Computed values

| formula | symmetry | theory | volume [Å³ per atom] |
|---|---|---|---|
| rhombohedral LaTlS2 | #166 | optB88-vdW | 30 |